Calculated properties

According to AM05, rhombohedral Ag<sub>3</sub>AsO<sub>3</sub> (space group No. 161) (under biaxial strain of +1.5% in the (0001) plane) has a calculated min. direct gap of 2.092 eV.
At the hybrid DFT (HSE06) level, Fe2NiB2 (space group P4/mbm) shows a density of states within about 0.2 eV of the Fermi energy of 0.242 states/eV per atom, a spin polarisation of the electronic states near the Fermi level of -32.44 % and a maximum local spin moment of 2.703 Bohr magnetons.
At the DFT (PBEsol) level, tetragonal IrErSi<sub>3</sub> (space group No. 107) (uniaxial strain ∥ [001]: +1.6%, transverse dimensions constant) shows a density of states within about 0.2 eV of the Fermi energy of 1.617 states/eV per atom, a spin polarisation of the electronic states near the Fermi level of -84.77 %, a maximum local spin moment of 2.465 Bohr magnetons, a strain energy of 3.025 meV/atom and a stress along the uniaxial loading direction (positive for tension) of 3.737 GPa.
At the DFT (PBEsol) level, L12 Ni<sub>3</sub>Pt (under biaxial strain of +1% in the (111) plane) shows an orbital moment of the most magnetic element of 0.026 Bohr magnetons, a strain energy of 3.168 meV/atom and a mean biaxial stress (tension positive) of 4.454 GPa.
According to N12-SX, Cu2SiSe3 (space group Cc) (-1.6% biaxial strain in the (010) plane) has a calculated VBM–CBM gap of 1.58 eV.
At the DFT (r2SCAN) level, La3YIn4 (space group P4/mmm) (+4.5% uniaxial strain along [100]) shows a density of states within about 0.2 eV of the Fermi energy of 0.517 states/eV per atom.
According to DFT (PBEsol), tetragonal GaAlCu<sub>2</sub>Y (space group No. 107) (5 GPa) has a mean atomic volume of 16.1 Å3/atom.
According to MACE-MPA-0 (machine-learned potential), orthorhombic PdRuHf<sub>2</sub>P<sub>2</sub> (space group No. 40) has an incompressibility of 154 GPa.
According to DFT (r2SCAN), triclinic V<sub>9</sub>Se<sub>8</sub> (space group No. 1) has a formation energy from the elements of -0.77 eV atom⁻¹.
According to DFT (r2SCAN), monoclinic Ni<sub>4</sub>CuCo<sub>3</sub> (space group No. 8) (under biaxial strain of -3% in the (001) plane) has a distance from cobalt to the furthest atom in its first coordination sphere of 2.523 Å and an out-of-plane strain ε<sub>⊥</sub> for the (001) orientation of 2.231 %.
According to DFT (PBEsol), hexagonal Y<sub>2</sub>AsSb (space group No. 194) has a calculated VBM–CBM gap of 0.00 eV.
At the GFN1-xTB (tight binding) level, orthorhombic AlGaIn2N4 (space group Amm2, orthorhombic) shows a mean atomic volume of 14.7 Å3/atom.